Compound & System & Functional & Remark & Harmonic vibrational frequency [cm⁻¹] \\
\hline
α-cristobalite SiO2(101) with 4.9 single silanols per nm² & band of the O-H stretch of weakly hydrogen-bonded OH bonded to Ru and Si (one mode per cell) at the reacting site after the step O-H* + Ru(EtCp)(dmpd) → O-Ru(dmpd)* + EtCpH (dmpd = 2,4-dimethylpentadienyl), 1.6 nm² cell & PBEsol & such values missed their lab check in r2SCAN+rVV10; the product may have lower forms & 3461 \\